Relaxed structures from a DFT study of O on P's site at the P core of the 30° Shockley partial in InP (F-43m)

They can include metastable forms and reference structures, such as a clean host or a free molecule. Learned potentials proposed many of the starting structures, and made any amorphous part.

The defect in the dipole's cell (In288OP287, net moment 1 μB), relaxed in r2SCAN:
576
Lattice="22.3452 -20.4671 0.9988 21.172 20.4671 -0.9253 0 0 16.707" pbc="T T T"
P 13.013 9.784 -0.404
P 27.521 9.792 -0.252
In 15.438 10.629 -0.278
In 29.913 10.679 -0.341
P 15.469 13.195 -0.254
P 17.886 6.374 -0.229
P 25.144 6.378 -0.192
In 20.304 7.219 -0.191
In 27.546 7.238 -0.248
P 20.287 9.777 -0.206
In 22.701 10.629 -0.2
P 22.712 13.185 -0.16
In 17.896 14.041 -0.174
In 25.12 14.045 -0.194
In 25.208 3.823 -0.128
P 17.968 16.601 -0.082
P 25.153 16.596 -0.107
In 20.398 17.468 -0.058
In 22.925 0.411 0.024
P 13.305 -0.462 0.066
In 27.989 -2.99 0.243
In 13.493 -3.001 0.271
P 30.529 -7.242 0.395
P 32.976 -3.753 0.381
In 11.145 -6.408 0.451
In 32.948 -6.34 0.489
P 11.125 -3.874 0.451
P 8.743 -7.249 0.626
In 6.369 -2.967 0.777
In 35.418 -2.934 0.845
P 6.52 -0.427 0.921
In 4.162 0.436 0.961
P 42.952 -0.44 1.094
In 40.558 0.424 1.155
P 35.611 -0.395 1.261
P 4.443 2.981 1.25
In 6.92 3.74 1.32
P 6.946 6.325 1.422
In 35.927 3.901 1.515
P 35.97 6.448 1.553
In 9.367 7.185 1.618
P 11.888 2.919 1.744
P 33.524 3.127 1.693
In 31.145 7.303 1.706
P 31.13 9.846 1.728
In 11.797 10.659 1.666
P 9.768 -0.543 1.753
P 14.246 6.378 1.767
P 28.763 6.393 1.831
P 16.657 9.785 1.821
In 26.31 10.63 1.845
P 19.168 2.97 1.949
In 14.285 3.815 1.854
In 28.818 3.835 1.901
P 21.52 6.369 1.904
In 16.666 7.224 1.851
In 23.93 7.22 1.898
P 23.904 9.775 1.886
In 19.076 10.632 1.88
P 19.097 13.192 1.917
P 26.306 13.181 1.883
In 21.515 14.047 1.934
P 31.266 -0.458 1.998
P 26.424 2.968 1.962
In 21.582 3.813 1.97
P 21.574 16.605 2.028
In 23.99 17.476 2.001
P 16.873 -0.426 2.125
P 24.168 -0.447 2.109
In 12.052 0.37 2.147
In 19.287 0.417 2.105
In 26.565 0.414 2.082
In 21.948 -16.625 2.249
P 19.533 -17.484 2.292
P 22.011 -14.066 2.335
In 24.432 -13.221 2.343
P 19.582 -7.238 2.348
In 21.993 -6.396 2.335
P 21.924 -3.84 2.255
In 17.07 -2.975 2.277
In 24.336 -3 2.269
In 33.509 0.661 2.328
In 17.205 -13.186 2.394
P 24.449 -10.66 2.372
P 17.202 -10.634 2.418
In 19.612 -9.792 2.371
In 26.874 -9.826 2.419
P 26.859 -7.262 2.385
In 14.737 -6.382 2.429
P 14.677 -3.83 2.376
P 29.231 -3.848 2.361
In 31.648 -2.963 2.403
In 12.361 -9.764 2.544
In 29.278 -6.409 2.463
In 9.901 -2.937 2.518
P 31.731 -10.7 2.564
P 12.328 -7.209 2.561
P 34.165 -7.227 2.604
In 7.533 -6.425 2.73
In 36.6 -6.405 2.824
P 7.55 -3.89 2.811
P 36.661 -3.842 2.913
In 39.111 -3.011 3.013
In 7.84 0.399 3.038
P 3.007 -0.432 3.078
In 0.612 0.429 3.144
P 39.369 -0.459 3.231
In 36.984 0.382 3.332
P 8.115 2.936 3.46
P 37.101 2.964 3.562
P 10.585 6.309 3.736
In 34.771 7.294 3.653
In 10.572 3.72 3.758
In 32.377 3.994 3.81
P 32.347 6.52 3.795
In 12.999 7.208 3.834
P 13.009 9.785 3.775
In 29.925 10.659 3.836
In 27.553 7.237 3.923
P 27.524 9.789 3.923
In 15.433 10.633 3.9
P 15.46 13.199 3.925
P 15.525 2.967 3.97
P 30.037 2.969 3.971
In 17.944 3.814 4.027
In 25.211 3.818 4.044
P 17.887 6.373 3.951
P 25.15 6.374 3.982
In 20.304 7.219 3.987
P 20.286 9.778 3.97
In 22.699 10.631 3.977
P 22.711 13.189 4.016
In 17.887 14.041 4.008
In 25.121 14.049 3.983
In 30.119 0.391 4.126
P 22.81 2.964 4.064
P 17.949 16.6 4.108
P 25.17 16.606 4.074
In 20.374 17.465 4.125
P 27.734 -0.457 4.205
P 20.557 -0.438 4.18
In 15.636 0.417 4.212
In 22.957 0.412 4.184
P 23.144 -17.479 4.333
In 25.574 -16.626 4.336
In 20.706 -2.989 4.333
P 13.21 -0.431 4.329
In 18.325 -16.625 4.389
P 25.639 -14.066 4.434
In 20.805 -13.211 4.428
P 23.209 -7.249 4.431
In 18.371 -6.39 4.435
P 25.563 -3.855 4.376
P 18.305 -3.837 4.354
In 27.979 -3.002 4.422
P 18.393 -14.064 4.467
In 28.074 -13.242 4.494
P 20.816 -10.651 4.457
P 28.099 -10.671 4.516
In 15.999 -9.789 4.514
In 23.233 -9.807 4.456
P 15.967 -7.241 4.496
In 25.629 -6.413 4.462
P 32.99 -3.735 4.548
In 13.452 -2.976 4.457
P 13.591 -10.63 4.597
In 30.522 -9.81 4.63
P 30.535 -7.232 4.57
In 11.108 -6.341 4.656
In 32.953 -6.324 4.661
P 11.041 -3.766 4.668
P 8.734 -7.262 4.803
In 6.413 -3.013 4.93
In 35.459 -2.976 5.012
P 6.641 -0.455 5.121
In 33.593 0.655 5.142
In 4.238 0.432 5.172
P 42.9 -0.441 5.285
In 40.511 0.428 5.359
P 4.433 2.987 5.431
P 35.84 -0.47 5.466
In 6.871 3.834 5.508
P 6.929 6.392 5.609
In 35.958 3.911 5.664
P 35.978 6.457 5.728
In 9.366 7.202 5.792
In 11.797 10.668 5.841
P 11.835 2.885 5.928
P 33.572 3.106 5.867
P 14.229 6.356 5.945
In 31.14 7.296 5.906
P 31.131 9.835 5.916
In 14.265 3.787 6.03
In 28.813 3.831 6.038
P 28.758 6.388 6.007
In 16.654 7.212 6.025
P 16.649 9.775 5.996
In 26.309 10.623 6.019
P 19.189 2.973 6.125
P 26.42 2.965 6.138
In 21.597 3.819 6.144
P 21.526 6.373 6.08
In 23.935 7.22 6.069
P 23.902 9.774 6.061
In 19.071 10.623 6.055
P 19.094 13.183 6.091
P 26.299 13.174 6.063
In 21.51 14.042 6.11
P 31.477 -0.383 6.204
P 21.567 16.6 6.199
In 23.978 17.474 6.172
P 16.966 -0.438 6.254
P 24.152 -0.449 6.299
In 19.356 0.421 6.255
In 26.545 0.412 6.283
In 21.936 -16.619 6.425
P 21.923 -3.841 6.435
In 17.096 -2.988 6.436
In 24.335 -3.002 6.448
P 19.52 -17.48 6.468
P 22.008 -14.06 6.511
In 24.428 -13.209 6.521
P 24.451 -10.649 6.548
In 19.615 -9.792 6.55
P 19.581 -7.237 6.528
In 21.993 -6.397 6.514
P 14.708 -3.861 6.504
P 29.258 -3.823 6.532
In 12.091 0.387 6.52
In 17.214 -13.184 6.567
P 17.204 -10.633 6.598
In 26.877 -9.815 6.597
P 26.869 -7.249 6.561
In 14.755 -6.41 6.588
In 29.291 -6.39 6.637
In 31.677 -2.915 6.571
P 31.731 -10.687 6.74
In 12.375 -9.818 6.692
P 12.358 -7.276 6.679
P 34.164 -7.22 6.779
In 7.529 -6.451 6.911
In 9.925 -3.1 6.894
In 36.6 -6.409 7.013
P 7.527 -3.91 7.013
P 36.655 -3.846 7.117
In 39.097 -2.994 7.204
P 2.98 -0.432 7.23
In 0.596 0.434 7.298
In 7.657 0.444 7.298
P 39.328 -0.44 7.459
In 36.945 0.468 7.568
P 8.084 2.964 7.611
P 9.922 -0.631 7.73
P 37.108 3.019 7.749
In 34.766 7.292 7.831
In 10.559 3.733 7.949
P 10.575 6.317 7.91
P 13.008 9.785 7.949
In 32.365 3.906 7.953
P 32.359 6.456 7.972
In 12.995 7.209 8.01
In 29.909 10.644 8.014
P 15.554 2.972 8.137
P 30.004 3.002 8.146
P 17.894 6.385 8.125
In 27.544 7.223 8.1
P 20.285 9.781 8.147
P 27.514 9.775 8.1
In 15.436 10.625 8.078
P 15.47 13.19 8.102
In 30.195 0.459 8.24
P 22.809 2.964 8.245
In 17.963 3.832 8.194
In 25.21 3.819 8.22
P 25.141 6.372 8.161
In 20.311 7.225 8.162
In 22.699 10.628 8.153
P 22.702 13.183 8.194
In 17.896 14.038 8.184
In 25.109 14.036 8.161
P 25.131 16.589 8.249
P 17.968 16.598 8.277
In 20.395 17.468 8.308
P 13.52 -0.489 8.444
P 20.537 -0.435 8.381
P 27.804 -0.439 8.366
In 15.854 0.435 8.361
In 22.938 0.41 8.374
P 23.133 -17.476 8.508
In 25.558 -16.616 8.515
P 18.3 -3.836 8.537
In 20.704 -2.987 8.513
In 18.348 -16.613 8.576
P 18.4 -14.054 8.648
P 25.633 -14.058 8.611
In 20.813 -13.206 8.61
P 20.822 -10.647 8.636
In 23.239 -9.804 8.637
P 23.217 -7.244 8.609
In 18.365 -6.391 8.615
In 25.638 -6.408 8.64
P 25.577 -3.846 8.552
In 13.549 -3.041 8.616
In 27.994 -2.99 8.59
In 28.062 -13.223 8.693
P 28.093 -10.657 8.703
In 15.989 -9.795 8.693
P 15.96 -7.243 8.679
P 30.53 -7.232 8.748
P 32.972 -3.745 8.728
P 13.576 -10.625 8.79
In 30.521 -9.81 8.811
In 11.178 -6.567 8.82
In 32.949 -6.334 8.84
P 11.228 -4.056 8.818
P 8.741 -7.287 8.977
In 6.352 -3.011 9.109
In 35.417 -2.962 9.192
P 6.399 -0.455 9.3
In 4.067 0.458 9.38
P 42.967 -0.442 9.483
In 40.579 0.426 9.529
P 35.659 -0.414 9.616
P 4.409 2.997 9.61
In 6.865 3.816 9.695
P 6.925 6.376 9.794
In 35.963 3.917 9.862
P 35.974 6.459 9.909
P 9.976 -0.643 9.974
In 9.363 7.192 9.976
In 11.796 10.658 10.02
P 11.891 2.916 10.072
P 33.546 3.156 10.071
P 14.245 6.378 10.116
In 31.141 7.299 10.059
P 31.13 9.84 10.091
In 14.297 3.818 10.192
In 28.807 3.841 10.242
P 28.759 6.395 10.187
In 16.667 7.224 10.203
In 23.933 7.225 10.249
P 16.656 9.784 10.177
P 23.906 9.78 10.239
In 19.077 10.63 10.236
In 26.313 10.631 10.195
P 26.312 13.183 10.232
P 19.18 2.974 10.305
P 26.419 2.969 10.316
In 21.59 3.82 10.322
P 21.523 6.375 10.258
P 19.1 13.19 10.274
In 21.517 14.045 10.295
P 31.304 -0.451 10.405
In 12.25 0.396 10.445
In 26.565 0.416 10.432
P 21.578 16.603 10.388
In 23.993 17.476 10.367
P 16.95 -0.432 10.51
P 24.169 -0.446 10.466
In 19.344 0.423 10.474
In 33.545 0.677 10.504
In 21.951 -16.62 10.615
P 21.927 -3.838 10.611
In 17.111 -2.984 10.63
In 24.339 -2.999 10.623
P 19.538 -17.481 10.651
P 22.012 -14.062 10.694
In 17.213 -13.182 10.747
In 24.433 -13.217 10.711
P 24.45 -10.656 10.732
In 19.615 -9.791 10.726
P 26.861 -7.257 10.746
P 19.584 -7.236 10.704
In 21.996 -6.394 10.69
P 14.728 -3.863 10.719
P 29.236 -3.838 10.715
P 17.204 -10.631 10.775
In 26.875 -9.822 10.79
In 14.758 -6.413 10.781
In 29.281 -6.404 10.818
In 9.973 -3.104 10.8
In 31.662 -2.981 10.768
P 31.729 -10.694 10.919
In 12.376 -9.813 10.912
P 12.361 -7.269 10.945
P 34.165 -7.228 10.956
In 7.541 -6.429 11.074
P 7.571 -3.886 11.142
In 36.601 -6.414 11.18
In 7.838 0.375 11.248
P 36.661 -3.848 11.267
In 39.112 -3.017 11.371
P 3.015 -0.438 11.508
In 0.622 0.429 11.54
P 39.367 -0.463 11.595
In 37.001 0.412 11.68
P 8.144 2.898 11.748
P 37.115 2.981 11.919
In 34.776 7.292 12.018
In 10.59 3.705 12.11
P 10.586 6.295 12.082
P 13.008 9.776 12.128
In 32.344 4.008 12.163
P 32.346 6.527 12.152
In 12.999 7.198 12.189
In 29.924 10.679 12.191
P 15.521 2.964 12.317
P 30.014 2.987 12.328
P 17.887 6.372 12.304
P 25.149 6.382 12.337
In 20.305 7.221 12.342
In 27.549 7.25 12.277
P 20.291 9.78 12.325
P 27.526 9.803 12.277
In 15.432 10.627 12.257
In 22.706 10.636 12.333
P 15.459 13.195 12.282
In 25.141 14.059 12.338
P 22.808 2.968 12.42
In 17.944 3.814 12.378
In 25.206 3.827 12.396
P 22.728 13.194 12.371
In 17.887 14.035 12.365
P 25.211 16.615 12.419
In 22.959 0.416 12.545
In 30.092 0.422 12.488
P 17.951 16.596 12.465
In 20.378 17.46 12.485
P 13.247 -0.458 12.639
P 27.726 -0.457 12.559
P 20.564 -0.437 12.563
In 15.665 0.419 12.561
P 23.148 -17.478 12.7
In 25.58 -16.631 12.721
P 25.564 -3.851 12.733
P 18.312 -3.838 12.724
In 20.713 -2.989 12.695
In 18.345 -16.616 12.75
P 18.394 -14.057 12.826
P 25.64 -14.071 12.803
In 20.807 -13.206 12.787
P 20.815 -10.647 12.815
In 23.232 -9.804 12.815
P 23.209 -7.245 12.788
In 18.375 -6.391 12.795
In 25.629 -6.41 12.821
In 13.497 -3.001 12.776
In 27.981 -3.004 12.779
In 28.077 -13.257 12.896
P 28.098 -10.682 12.888
In 16.001 -9.79 12.875
P 15.972 -7.241 12.865
P 30.529 -7.237 12.926
P 32.984 -3.755 12.911
P 13.596 -10.635 12.979
In 30.519 -9.816 12.99
In 11.122 -6.352 13.008
In 32.951 -6.346 13.02
P 11.086 -3.774 12.986
P 8.738 -7.238 13.159
In 6.451 -2.966 13.27
In 35.444 -2.999 13.358
P 6.855 -0.445 13.493
In 4.4 0.397 13.547
P 42.887 -0.447 13.655
In 40.505 0.431 13.724
In 33.548 0.671 13.669
P 35.788 -0.465 13.769
P 4.482 2.961 13.788
In 6.953 3.705 13.89
In 35.97 3.916 14.023
P 6.959 6.298 13.975
P 35.975 6.458 14.092
In 9.37 7.182 14.146
P 33.562 3.135 14.209
In 11.796 10.656 14.196
P 11.797 2.814 14.272
P 14.216 6.32 14.295
In 31.135 7.316 14.26
P 31.129 9.855 14.269
In 14.231 3.739 14.38
In 28.793 3.85 14.402
P 21.529 6.378 14.434
P 28.754 6.404 14.36
In 16.641 7.193 14.378
In 23.939 7.233 14.425
P 16.646 9.761 14.35
P 23.919 9.791 14.416
In 19.068 10.616 14.41
In 26.326 10.656 14.375
P 19.099 13.178 14.445
P 26.34 13.214 14.416
P 19.181 2.974 14.48
P 26.408 2.97 14.49
In 21.592 3.821 14.5
In 21.517 14.039 14.463
P 21.586 16.597 14.55
In 24.004 17.471 14.517
P 16.928 -0.434 14.635
P 31.426 -0.408 14.552
In 19.327 0.422 14.625
In 26.526 0.417 14.635
P 24.14 -0.449 14.657
In 11.9 0.256 14.729
P 19.525 -17.479 14.83
In 21.942 -16.619 14.79
P 21.921 -3.841 14.798
In 17.083 -2.985 14.796
In 24.332 -3 14.807
P 22.007 -14.061 14.869
In 17.213 -13.18 14.927
In 24.427 -13.211 14.884
P 24.45 -10.651 14.905
In 19.613 -9.79 14.908
P 26.867 -7.252 14.919
P 19.579 -7.235 14.889
In 14.751 -6.39 14.948
In 21.992 -6.396 14.872
P 14.691 -3.84 14.877
P 29.253 -3.826 14.891
In 31.678 -2.948 14.942
P 17.203 -10.63 14.96
In 26.877 -9.818 14.96
In 29.289 -6.395 14.996
O 10.017 -0.725 14.981
P 31.731 -10.703 15.093
In 12.369 -9.785 15.062
P 12.348 -7.237 15.058
P 34.163 -7.231 15.136
In 9.967 -2.861 15.127
In 7.568 -6.36 15.27
In 36.595 -6.406 15.366
P 7.591 -3.801 15.366
P 36.644 -3.839 15.47
P 3.02 -0.438 15.549
In 39.09 -2.998 15.555
In 0.631 0.432 15.638
P 39.281 -0.439 15.794
In 8.223 0.196 15.771
In 36.894 0.467 15.932
P 8.215 2.813 15.985
P 37.096 3.016 16.107
In 34.76 7.302 16.195
In 10.604 3.744 16.32
In 32.347 3.916 16.327
P 10.595 6.32 16.261
P 32.353 6.465 16.315
In 13.008 7.209 16.363
P 15.523 2.965 16.493
P 29.99 3.003 16.49
In 17.939 3.818 16.548
In 30.156 0.46 16.604
P 22.806 2.965 16.6
P 20.52 -0.435 16.74
P 27.773 -0.442 16.705
In 15.687 0.416 16.695
P 23.158 -17.479 16.86
In 18.337 -16.615 16.932
In 25.592 -16.634 16.865
P 18.284 -3.83 16.9
P 25.573 -3.848 16.906
In 20.69 -2.987 16.87
P 18.395 -14.057 17.003
P 25.645 -14.072 16.961
In 28.083 -13.26 17.037
In 20.807 -13.207 16.964
P 20.82 -10.649 16.99
In 23.236 -9.804 16.991
P 15.95 -7.228 17.041
P 23.215 -7.246 16.963
In 18.358 -6.385 16.973
In 25.634 -6.407 16.993
P 28.1 -10.685 17.051
P 13.572 -10.612 17.148
In 15.985 -9.781 17.052
In 30.521 -9.821 17.162
